Simulation summary

Crystal & Symmetry & System & Theory & Remark & Result \\
\hline
Ca3Al4Cd2 & P-62m & - & HSE06 & doubtful & density of states within about 0.2 eV of the Fermi energy 0.344 states/eV per atom \\
Hf2NiGa3 & R-3m & - & HSE06 & - & density of states within about 0.2 eV of the Fermi energy 0.526 states/eV per atom; polycrystalline shear modulus in the Voigt-Reuss-Hill approximation 81.71 GPa; Hill-averaged Young's modulus 205.4 GPa; C11 246.8 GPa; C12 77.22 GPa; C13 85.14 GPa \\
ScInTe2 & R-3m, #166 & - & r²SCAN & - & density of states within about 0.2 eV of the Fermi energy 0.211 states/eV per atom; mean magnitude of the group velocity on the Fermi surface 2.433 10⁵ m/s; polycrystalline shear modulus in the Voigt-Reuss-Hill approximation 22.78 GPa; Hill-averaged Young's modulus 55.90 GPa; C11 66.03 GPa; C12 17.65 GPa \\
Hf3NbCN3 & P4/mmm, #123 & - & BEEF-vdW & - & density of states within about 0.2 eV of the Fermi energy 0.339 states/eV per atom \\
Ni2CuAl & P4/mmm & - & r²SCAN & - & density of states within about 0.2 eV of the Fermi energy 0.259 states/eV per atom; mean magnitude of the group velocity on the Fermi surface 4.555 10⁵ m/s; Drude plasma energy ħω_p averaged over directions 4.054 eV; intraband plasma frequency ωp (E ∥ ab) 3.495 eV; bare c-axis plasma frequency ωp,c 4.987 eV; direction-averaged ρλ 18.14 10⁻¹⁶ Ω m² \\
Ta2ZnGa3 & R-3m, #166 & - & rev-vdW-DF2 & - & density of states within about 0.2 eV of the Fermi energy 0.239 states/eV per atom \\
Pd5SnSe2 & I4/mmm, #139 & under biaxial strain of +3% in the (001) plane & HSE06+D3(BJ) & - & density of states within about 0.2 eV of the Fermi energy 0.412 states/eV per atom; mean biaxial stress (tension positive) 3.044 GPa \\
HfGe2 & Fddd & - & PBEsol & - & density of states within about 0.2 eV of the Fermi energy 0.339 states/eV per atom; Drude plasma energy ħω_p averaged over directions 5.820 eV; direction-averaged ρλ 12.48 10⁻¹⁶ Ω m² \\
ZrNbAlC & P-3m1, #164 & - & PBEsol & - & density of states within about 0.2 eV of the Fermi energy 0.333 states/eV per atom; polycrystalline shear modulus in the Voigt-Reuss-Hill approximation 109.5 GPa; Hill-averaged Young's modulus 265.7 GPa; C11 301.9 GPa; C12 77.05 GPa; C13 92.62 GPa \\
TiZrCrRu & P4mm, #99 & - & WC & - & density of states within about 0.2 eV of the Fermi energy 0.927 states/eV per atom; mean magnitude of the group velocity on the Fermi surface 3.321 10⁵ m/s; spin polarization near the Fermi level -58.06 %; highest spin magnetic moment among all atomic sites 1.578 μB \\
TaNiSi & F-43m & at 15 GPa & HSE06 & - & density of states within about 0.2 eV of the Fermi energy 0.493 states/eV per atom; mean magnitude of the group velocity on the Fermi surface 5.268 10⁵ m/s \\
Sr2AgZn & Amm2 & - & rev-vdW-DF2 & - & density of states within about 0.2 eV of the Fermi energy 0.651 states/eV per atom; mean magnitude of the group velocity on the Fermi surface 4.359 10⁵ m/s; polycrystalline shear modulus in the Voigt-Reuss-Hill approximation 13.14 GPa; Hill-averaged Young's modulus 34.01 GPa; Hill-averaged Poisson ratio 0.294; polycrystalline longitudinal sound velocity 3.130 km s⁻¹ \\
rocksalt lanthanum monoselenide & - & - & AM05 & - & density of states within about 0.2 eV of the Fermi energy 0.601 states/eV per atom; mean magnitude of the group velocity on the Fermi surface 6.904 10⁵ m/s \\
LaScPtSi2 & I-4m2, #119 & - & LAK & - & density of states within about 0.2 eV of the Fermi energy 0.268 states/eV per atom \\
Al4N2PAs & R3m, #160 & - & r²SCAN+SOC & - & density of states within about 0.2 eV of the Fermi energy 0.073 states/eV per atom \\
Hf2C & P42/mnm & - & r²SCAN & - & density of states within about 0.2 eV of the Fermi energy 0.497 states/eV per atom; Drude plasma energy ħω_p averaged over directions 4.249 eV; intraband plasma frequency ωp (E ∥ ab) 3.863 eV; bare c-axis plasma frequency ωp,c 4.930 eV; direction-averaged ρλ 13.18 10⁻¹⁶ Ω m²; ab-plane ρ × λ 16.02 10⁻¹⁶ Ω m² \\